Simulation summary

Crystal  Space group  Method  Result
AlOs2Sc3  P4/mmm  r2SCAN  absorption of a small sphere in water (400 to 700 nm) 10 μm²/μm³; absorption of a small sphere in water (700 to 1350 nm) 8.4 μm²/μm³
PbAgOBr  P4/nmm  r²SCAN+rVV10 shifted to the HSE06 gap  refractive index at long wavelengths 2.16; electronic permittivity 4.66; refractive index at 589 nm 2.16; birefringence at long wavelengths 0.030; birefringence at 589 nm 0.234; onset of direct absorption at 1 per μm 1.22 eV
Ag2ZrS3  Cc  r2SCAN  elastic constant (C11) 79.8 GPa; elastic constant (C12) 51.5 GPa; elastic constant (C13) 52.0 GPa; elastic constant (C22) 102 GPa; elastic constant (C23) 57.7 GPa; elastic constant (C33) 107 GPa
RhCoLa2N  P4/mmm  r2SCAN  bulk modulus 109 GPa